Simulation summary

| Formula | System | Functional | Remark | Result |
|---|---|---|---|---|
| second transition state in the aqueous oxidation of the Si-H bond of SiH-H on an edge of a ten-atom cage cut from silicon and capped with H, as on a (100) face (a cluster model of silicon) by peracetic acid | 3 further explicit waters, etchant at 1 mol/L, multistep oxidation; at this point: H-O forms, Si-H breaks, O-O breaks and H transfer | ωB97M-V/SMD//B3LYP-D4 | - | Si-H Wiberg bond order (bond to the leaving group) 0.66; intrinsic atomic orbital charge on the central Si 0.57 e; intrinsic atomic orbital charge on the leaving H -0.11 e |
| second transition state in the aqueous cleavage of the Si-H bond of SiH2(SiH3)-H (a cluster model of silicon) by HF2⁻ | 3 further explicit waters, etchant at 1 mol/L, associative path; at this point: Si-H breaks and H transfer | ωB97M-V/SMD//B3LYP-D4 | - | Si-H Wiberg bond order (bond to the leaving group) 0.38; intrinsic atomic orbital charge on the central Si 0.73 e; intrinsic atomic orbital charge on the leaving H -0.28 e |
| the first intermediate in the aqueous cleavage of the Si-H bond of SiH2F-H by water | 3 further explicit waters, in pure water, associative path; at this point: adduct | ωB97M-V/SMD//B3LYP-D4 | - | Si-H Wiberg bond order (bond to the leaving group) 0.92; intrinsic atomic orbital charge on the central Si 1.07 e; intrinsic atomic orbital charge on the leaving H -0.19 e; Si-O Wiberg bond order (new bond) 0.19 |
| the second transition state in the aqueous oxidation of the Si-H bond of SiH(SiH3)2-H (a cluster model of silicon) by ClO⁻ | 3 further explicit waters, etchant at 1 mol/L, multistep oxidation; at this point: H-O forms, Si-H breaks and O-Cl breaks | ωB97M-V/SMD//B3LYP-D4 | - | Si-H Wiberg bond order (bond to the leaving group) 0.64; intrinsic atomic orbital charge on the central Si 0.51 e; intrinsic atomic orbital charge on the leaving H -0.11 e |
| the first transition state in the aqueous oxidation of the Si-H bond of Si(GeH3)(SiH3)2-H (a cluster model of SiGe) by HO2⁻ | 3 further explicit waters, etchant at 1 mol/L, multistep oxidation; at this point: Si-O forms | ωB97M-V/SMD//B3LYP-D4 | - | Si-H Wiberg bond order (bond to the leaving group) 0.93; intrinsic atomic orbital charge on the central Si 0.21 e; intrinsic atomic orbital charge on the leaving H -0.12 e; Si-O Wiberg bond order (forming bond) 0.16 |
| Si(OH)3-H dissolved in H2O | before reaction begins at the bond denoted by the dash | ωB97M-V/SMD//B3LYP-D4 | - | Si-H Wiberg bond order (bond to the leaving group) 0.85; intrinsic atomic orbital charge on the central Si 1.71 e; intrinsic atomic orbital charge on the leaving H -0.22 e; HOMO energy -11.606 eV; LUMO energy (may be a diffuse state) 0.813 eV |
| Si(OH)2F-H dissolved in H2O | before reaction begins at the bond denoted by the dash | ωB97M-V/SMD//B3LYP-D4 | - | Si-H Wiberg bond order (bond to the leaving group) 0.87; intrinsic atomic orbital charge on the central Si 1.76 e; intrinsic atomic orbital charge on the leaving H -0.20 e; HOMO energy -11.949 eV; LUMO energy (may be a diffuse state) 0.835 eV |
| transition state in the aqueous oxidation of the Si-H bond of Si(SiH3)3-H (a cluster model of silicon) by H2O2 with HF | 3 further explicit waters, etchant at 1 mol/L, its parts already together, one-step oxidation; at this point: Si-O forms, H-O forms, Si-H breaks, O-O breaks and 4 H transfers | ωB97M-V/SMD//B3LYP-D4 | probably too high, as this functional overestimates saddles with a long O-O bond | Si-H Wiberg bond order (bond to the leaving group) 0.61; intrinsic atomic orbital charge on the central Si 0.04 e; intrinsic atomic orbital charge on the leaving H 0.02 e; Si-O Wiberg bond order (forming bond) 0.13 |
| second transition state in the aqueous cleavage of the Si-H bond of Si(OSiH3)3-H (a cluster model of silicon's native oxide) by HF with H3O⁺ | 3 further explicit waters, etchant at 1 mol/L, its parts already together, associative path; at this point: Si-H breaks and H transfer | ωB97M-V/SMD//B3LYP-D4 | - | Si-H Wiberg bond order (bond to the leaving group) 0.38; intrinsic atomic orbital charge on the central Si 1.81 e; intrinsic atomic orbital charge on the leaving H -0.23 e |
| the first transition state in the aqueous cleavage of the Si-H bond of Si(GeH3)2(SiH3)-H (a cluster model of SiGe) by OH⁻ | 3 further explicit waters, etchant at 1 mol/L, associative path; at this point: Si-O forms | ωB97M-V/SMD//B3LYP-D4 | - | Si-H Wiberg bond order (bond to the leaving group) 0.94; intrinsic atomic orbital charge on the central Si 0.24 e; intrinsic atomic orbital charge on the leaving H -0.12 e; Si-O Wiberg bond order (forming bond) 0.14 |
| second transition state in the aqueous oxidation of the Si-H bond of Si(SiH3)(PH2)(OH)-H (a cluster model of silicon with phosphorus) by peracetic acid | 3 further explicit waters, etchant at 1 mol/L, multistep oxidation; at this point: H-O forms, Si-H breaks, O-O breaks and H transfer | ωB97M-V/SMD//B3LYP-D4 | - | Si-H Wiberg bond order (bond to the leaving group) 0.63; intrinsic atomic orbital charge on the central Si 1.01 e; intrinsic atomic orbital charge on the leaving H -0.12 e |
| first transition state in the aqueous cleavage of the Si-H bond of SiH(SiH3)2-H (a cluster model of silicon) by water (helped by ethylenediamine) | 3 further explicit waters, etchant at 1 mol/L, associative path; at this point: Si-O forms | ωB97M-V/SMD//B3LYP-D4 | - | Si-H Wiberg bond order (bond to the leaving group) 0.93; intrinsic atomic orbital charge on the central Si 0.30 e; intrinsic atomic orbital charge on the leaving H -0.14 e; Si-O Wiberg bond order (forming bond) 0.20 |
| second transition state in the aqueous cleavage of the Si-H bond of SiH(SiH3)2-H (a cluster model of silicon) by HF2⁻ | 6 further explicit waters, etchant at 1 mol/L, associative path; at this point: Si-H breaks and H transfer | ωB97M-V/SMD//B3LYP-D4 | - | Si-H Wiberg bond order (bond to the leaving group) 0.28; intrinsic atomic orbital charge on the central Si 0.57 e; intrinsic atomic orbital charge on the leaving H -0.26 e |
| first transition state in the aqueous cleavage of the Si-H bond of Si(OH)-H on an edge of a ten-atom cage cut from silicon and capped with H, as on a (100) face (a cluster model of silicon) by HF2⁻ | 3 further explicit waters, etchant at 1 mol/L, associative path; at this point: Si-F forms and 2 H transfers | ωB97M-V/SMD//B3LYP-D4 | - | Si-H Wiberg bond order (bond to the leaving group) 0.82; intrinsic atomic orbital charge on the central Si 0.79 e; intrinsic atomic orbital charge on the leaving H -0.24 e; Si-F Wiberg bond order (forming bond) 0.18 |
| first transition state in the aqueous cleavage of the Si-H bond of Si(GeH3)2(OH)-H (a cluster model of SiGe) by F⁻ | 3 further explicit waters, etchant at 1 mol/L, associative path; at this point: Si-F forms | ωB97M-V/SMD//B3LYP-D4 | - | Si-H Wiberg bond order (bond to the leaving group) 0.88; intrinsic atomic orbital charge on the central Si 0.89 e; intrinsic atomic orbital charge on the leaving H -0.18 e; Si-F Wiberg bond order (forming bond) 0.20 |
| first transition state in the aqueous oxidation of the Si-H bond of Si(AsH2)(SiH3)(OH)-H (a cluster model of silicon with arsenic) by HO2⁻ | 3 further explicit waters, etchant at 1 mol/L, multistep oxidation; at this point: Si-O forms | ωB97M-V/SMD//B3LYP-D4 | - | Si-H Wiberg bond order (bond to the leaving group) 0.84; intrinsic atomic orbital charge on the central Si 0.82 e; intrinsic atomic orbital charge on the leaving H -0.23 e; Si-O Wiberg bond order (forming bond) 0.18 |
| the first transition state in the aqueous oxidation of the Si-H bond of SiH(SiH3)2-H (a cluster model of silicon) by H2O2 with NH3 | 3 further explicit waters, etchant at 1 mol/L, its parts already together, multistep oxidation; at this point: Si-O forms | ωB97M-V/SMD//B3LYP-D4 | - | Si-H Wiberg bond order (bond to the leaving group) 0.94; intrinsic atomic orbital charge on the central Si 0.30 e; intrinsic atomic orbital charge on the leaving H -0.14 e; Si-O Wiberg bond order (forming bond) 0.19 |
| intermediate in the aqueous cleavage of the Si-H bond of Si(GeH3)2F-H (a cluster model of SiGe) by water | 3 further explicit waters, in pure water, associative path; at this point: adduct | ωB97M-V/SMD//B3LYP-D4 | - | Si-H Wiberg bond order (bond to the leaving group) 0.90; intrinsic atomic orbital charge on the central Si 0.86 e; intrinsic atomic orbital charge on the leaving H -0.18 e; Si-O Wiberg bond order (new bond) 0.44 |
| second transition state in the aqueous cleavage of the Si-H bond of Si(GeH3)F2-H (a cluster model of SiGe) by HF | 3 further explicit waters, etchant at 1 mol/L, associative path; at this point: Si-H breaks and H transfer | ωB97M-V/SMD//B3LYP-D4 | - | Si-H Wiberg bond order (bond to the leaving group) 0.33; intrinsic atomic orbital charge on the central Si 1.58 e; intrinsic atomic orbital charge on the leaving H -0.26 e |
| SiH2(SiH3)-H dissolved in H2O | before reaction begins at the bond denoted by the dash | ωB97M-V/SMD//B3LYP-D4 | - | Si-H Wiberg bond order (bond to the leaving group) 0.96; intrinsic atomic orbital charge on the central Si 0.39 e; intrinsic atomic orbital charge on the leaving H -0.13 e; HOMO energy -10.248 eV; LUMO energy (may be a diffuse state) 1.155 eV |
| intermediate in the aqueous oxidation of the Si-H bond of Si(SiH3)3-H (a cluster model of silicon) by H2O2 with F⁻ | 3 further explicit waters, etchant at 1 mol/L, its parts already together, multistep oxidation; at this point: adduct | ωB97M-V/SMD//B3LYP-D4 | - | Si-H Wiberg bond order (bond to the leaving group) 0.90; intrinsic atomic orbital charge on the central Si 0.32 e; intrinsic atomic orbital charge on the leaving H -0.14 e; Si-F Wiberg bond order (new bond) 0.24 |
| the second transition state in the aqueous cleavage of the Si-H bond of Si(OH)F2-H by F⁻ | 3 further explicit waters, etchant at 1 mol/L, associative path; at this point: Si-O forms, Si-H breaks and 3 H transfers | ωB97M-V/SMD//B3LYP-D4 | - | Si-H Wiberg bond order (bond to the leaving group) 0.45; intrinsic atomic orbital charge on the central Si 1.82 e; intrinsic atomic orbital charge on the leaving H -0.30 e; Si-O Wiberg bond order (forming bond) 0.54 |
| intermediate in the aqueous oxidation of the Si-H bond of SiH2(SiH3)-H (a cluster model of silicon) by peracetic acid | 3 further explicit waters, etchant at 1 mol/L, multistep oxidation; at this point: adduct | ωB97M-V/SMD//B3LYP-D4 | - | Si-H Wiberg bond order (bond to the leaving group) 0.89; intrinsic atomic orbital charge on the central Si 0.53 e; intrinsic atomic orbital charge on the leaving H -0.17 e; Si-O Wiberg bond order (new bond) 0.31 |
| intermediate in the aqueous cleavage of the Si-H bond of Si(AsH2)(SiH3)(OH)-H (a cluster model of silicon with arsenic) by HF | 3 further explicit waters, etchant at 1 mol/L, associative path; at this point: adduct | ωB97M-V/SMD//B3LYP-D4 | - | Si-H Wiberg bond order (bond to the leaving group) 0.87; intrinsic atomic orbital charge on the central Si 1.01 e; intrinsic atomic orbital charge on the leaving H -0.19 e; Si-F Wiberg bond order (new bond) 0.39 |
| the second transition state in the aqueous cleavage of the Si-H bond of Si(GeH3)(SiH3)2-H (a cluster model of SiGe) by OH⁻ | 3 further explicit waters, etchant at 1 mol/L, associative path; at this point: Si-H breaks and H transfer | ωB97M-V/SMD//B3LYP-D4 | - | Si-H Wiberg bond order (bond to the leaving group) 0.13; intrinsic atomic orbital charge on the central Si 0.51 e; intrinsic atomic orbital charge on the leaving H -0.52 e |
| the first transition state in the aqueous cleavage of the Si-H bond of SiH(SiH3)2-H (a cluster model of silicon) by HF with acetic acid | 3 further explicit waters, etchant at 1 mol/L, its parts already together, associative path; at this point: Si-F forms and 3 H transfers | ωB97M-V/SMD//B3LYP-D4 | - | Si-H Wiberg bond order (bond to the leaving group) 0.73; intrinsic atomic orbital charge on the central Si 0.41 e; intrinsic atomic orbital charge on the leaving H -0.28 e; Si-F Wiberg bond order (forming bond) 0.25 |
| first transition state in the aqueous oxidation of the Si-H bond of SiH2(SiH3)-H (a cluster model of silicon) by peracetic acid | 3 further explicit waters, etchant at 1 mol/L, multistep oxidation; at this point: Si-O forms | ωB97M-V/SMD//B3LYP-D4 | - | Si-H Wiberg bond order (bond to the leaving group) 0.94; intrinsic atomic orbital charge on the central Si 0.47 e; intrinsic atomic orbital charge on the leaving H -0.14 e; Si-O Wiberg bond order (forming bond) 0.11 |
| transition state in the aqueous cleavage of the Si-H bond of SiH(GeH3)2-H (a cluster model of SiGe) by water | 3 further explicit waters, in pure water, direct path with no adduct; at this point: Si-O forms, Si-H breaks and 4 H transfers | ωB97M-V/SMD//B3LYP-D4 | - | Si-H Wiberg bond order (bond to the leaving group) 0.58; intrinsic atomic orbital charge on the central Si 0.56 e; intrinsic atomic orbital charge on the leaving H -0.31 e; Si-O Wiberg bond order (forming bond) 0.45 |
| first transition state in the aqueous oxidation of the Si-H bond of Si(OSiH3)3-H (a cluster model of silicon's native oxide) by ClO⁻ | 3 further explicit waters, etchant at 1 mol/L, multistep oxidation; at this point: Si-O forms | ωB97M-V/SMD//B3LYP-D4 | - | Si-H Wiberg bond order (bond to the leaving group) 0.84; intrinsic atomic orbital charge on the central Si 1.64 e; intrinsic atomic orbital charge on the leaving H -0.20 e; Si-O Wiberg bond order (forming bond) 0.16 |
| the first transition state in the aqueous cleavage of the Si-H bond of Si(SiH3)F2-H (a cluster model of silicon) by F⁻ | 3 further explicit waters, etchant at 1 mol/L, associative path; at this point: Si-F forms and Si-O forms | ωB97M-V/SMD//B3LYP-D4 | - | Si-H Wiberg bond order (bond to the leaving group) 0.86; intrinsic atomic orbital charge on the central Si 1.33 e; intrinsic atomic orbital charge on the leaving H -0.21 e |
| the first intermediate in the aqueous oxidation of the Si-H bond of Si(SiH3)2(OH)-H (a cluster model of silicon) by peracetic acid | 3 further explicit waters, etchant at 1 mol/L, multistep oxidation; at this point: adduct | ωB97M-V/SMD//B3LYP-D4 | - | Si-H Wiberg bond order (bond to the leaving group) 0.89; intrinsic atomic orbital charge on the central Si 0.72 e; intrinsic atomic orbital charge on the leaving H -0.18 e |
| intermediate in the aqueous cleavage of the Si-H bond of Si(SiH3)(PH2)(OH)-H (a cluster model of silicon with phosphorus) by HF2⁻ | 3 further explicit waters, etchant at 1 mol/L, associative path; at this point: adduct | ωB97M-V/SMD//B3LYP-D4 | - | Si-H Wiberg bond order (bond to the leaving group) 0.89; intrinsic atomic orbital charge on the central Si 0.89 e; intrinsic atomic orbital charge on the leaving H -0.19 e; Si-F Wiberg bond order (new bond) 0.36 |